Computed values

[r²SCAN-D4//ωB97X-D3(BJ)] gas-phase dissociative electron attachment e⁻ + CoH(iPr-amd) → Co(iPr-amd)⁻ + H, iPr-amd: N,N'-diisopropylacetamidinato (remark: not checked against measurements; a ground state's spin is unsure): thermochemical threshold energy at 0 K = 2.40 eV
[r²SCAN] ZnO:La (P6_3mc, N_La = 5.9×10²⁰ cm⁻³, substitutional on 1.39% of the Zn sublattice), periodic dopants in the neutral charge state, lattice vectors of the r2SCAN-relaxed undoped host, spin-orbit effects omitted (remark: not checked against measurements): Fermi level above the conduction band edge = 0.852 eV